Calculated properties

r²SCAN+rVV10 run on In(101)/KCl(110) (rock salt structure) finished: metal–substrate distance = 3.18 angstrom
DFT-r2SCAN run on CrCo2Ir (space group Cmcm), 193Ir Mössbauer spectrum finished: Ir Mössbauer ΔEQ = 1.37 mm/s, EFG Vzz (Ir) = 8.86 ×10²¹ V/m², EFG asymmetry parameter η at the Ir site = 0.06
r²SCAN with HSE06 band edges run on Al4SrO7 (space group C2/c, No. 15), Ti_Al, site 8f at 0.17 0.09 0.79, in the growth that favours it most finished: formation energy (EF = Eg/2) = -0.15 eV
DFT-r2SCAN run on In8Au2Ir3 (space group Cmmm, No. 65), gold-197 Mössbauer spectra finished: Au Mössbauer ΔEQ = 0.44 mm/s, EFG Vzz (Au) = 4.18 ×10²¹ V/m², EFG asymmetry parameter η at the Au site = 0.06
DFT-r2SCAN run on Mg2La6Ca (space group C2/m, No. 12) finished: Mg quadrupolar coupling constant CQ (absolute value) = 0.786 MHz, highest Mg NQR frequency = 0.225 MHz
r²SCAN+rVV10 run on TiAl(101) covered by NbAs(001) (remark: the work of separation and contact potential missed their lab checks) finished: ideal work of separation (W_sep) = 2.47 J/m^2, Φ(NbAs) − Φ(TiAl) = 0.04 eV
DFT-r2SCAN run on amorphous As7Se65Te28 finished: ε(0) = 12.777
DFT-r2SCAN run on ZnAu2Ag6 (space group C2/m, No. 12), gold-197 Mössbauer spectra finished: Au Mössbauer ΔEQ = -0.51 mm/s, EFG Vzz (Au) = -4.52 ×10²¹ V/m², EFG asymmetry parameter η at the Au site = 0.66
r²SCAN+rVV10 run on UHg2Tl3Se6 (space group C2/m, No. 12) finished: EFG Vzz (Hg) = -45.0 ×10²¹ V/m², EFG asymmetry parameter η at the Hg site = 0.00, Hg quadrupolar coupling constant CQ (absolute value) = 422 MHz, highest Hg NQR frequency = 211 MHz
DFT-r2SCAN run on AuCo8Hf3 (space group P3m1, No. 156) finished: EFG Vzz (Au) = -0.03 ×10²¹ V/m²
r²SCAN with spin–orbit coupling run on Ni2Co2V (space group C2/m, No. 12) finished: magnetic anisotropy constant K = 0.35 MJ/m³, anisotropy energy E_ani = 0.024 meV per magnetic atom, magnetic anisotropy field HK = 1.1 T, magnetic hardness parameter = 0.85, theoretical (BH)_max = 122 kJ/m³
r²SCAN shifted to the HSE06 gap run on Y2NpPuO8 (space group Pmmm) finished: optical absorption coefficient for vertical transitions at a wavelength of 589 nm = 45 per μm
DFT-HSE06 run on InGaZnO4 glass, Nb_Zn, mean over sites (remark: this method failed its lab check; a learned potential made the glass; only 2 of 6 sites gave a value) finished: (3+/2+) triple donor level below the conduction band = -0.37 eV, (2+/+) double donor level above the valence band = 2.44 eV, (2+/+) double donor level below the conduction band = 0.34 eV
DFT-r2SCAN run on InPtPd2Ba8 (space group P2/m, No. 10) finished: EFG Vzz (Pt) = -10.5 ×10²¹ V/m², EFG asymmetry parameter η at the Pt site = 0.20
DFT-r2SCAN run on ScIrZn2 (space group I4/mmm) finished: Ir quadrupolar coupling constant CQ (absolute value) = 31.3 MHz, highest Ir NQR frequency = 15.6 MHz
r²SCAN with HSE06's shift run on amorphous As35Te65 finished: computed E_Tauc = 0.860 eV, real part of the refractive index at 1550 nm = 3.997